Computed values

crystal, symmetry, system, method, remark, reciprocal of the direction-averaged inverse hole effective mass [m_0]
C14H4S12, P21, -, LDA, -, 1.236
HgGeTeO₆, #149, -, SCAN, -, 0.926
C₃₄H₂₂S₄, #12, -, LDA, doubtful: the cell may not be fully relaxed, 1.484
C₁₀H₆B₂F₄N₄, #12, 4 GPa, HISS, doubtful, 4.321